Calculated properties

Y2RuO7 in Cm by r²SCAN+rVV10 -> volume 14.3 Å³/atom
CoAl2Si in P2_1/c by r2SCAN -> energy of formation -0.29 eV/atom
InSnSb in I-4m2 by r²SCAN+rVV10 -> energy of formation -0.01 eV/atom
SrBeSi in P63/mmc by r2SCAN -> net moment 0.00 μB/atom
In4Si in Cmcm by r2SCAN -> net moment 0.00 μB/atom
V2WMo in F-43m by r2SCAN -> shear modulus 64 GPa, Young's modulus 176 GPa
Ru2O5 in C2/c by r²SCAN+U -> shear modulus 97 GPa, Young's modulus 243 GPa
MnCoIr2 in P6_3/mmc by r2SCAN -> net moment 0.00 μB/atom
MnScZrS4 in Imma by r2SCAN -> bulk modulus 81 GPa
pyrochlore cadmium osmate by r2SCAN -> energy of formation -1.24 eV/atom
iron(III) tantalate in I4_1/a by HSE06 -> calculated band gap 3.32 eV
Ge2S3F2 in R3c by r²SCAN+rVV10 -> volume 23.0 Å³/atom